Calculated properties

PET-MAD-S 1.6+D3(BJ) (machine-learned potential) gives C7H3F2As [P2_1/m] (remark: doubtful: it relaxed to a cell whose proportions differ from the given one's by over 8%) a bulk modulus B of 8 GPa.